crystal & system & functional & remark & infrared intensity (per cell, summed over both in-plane directions) [km/mol] \\
\hline
α-cristobalite SiO2(101) with 4.9 single silanols per nm² & band of the bend of OH bonded to Si (mixed with the Si-O stretch of OH bonded to Si; motion of the slab's own bonds; 5 modes per cell) at the reacting site after the step O-SiMe3* + Al2Me6 → O-Al2Me5* + SiMe4 (earlier: SiMe3(NMe2) binds at O-H and loses NMe2 as HNMe2), 1.6 nm² cell & DFT-PBEsol & not checked against measurements; the product may have lower forms; rough, from few k-points & 820 \\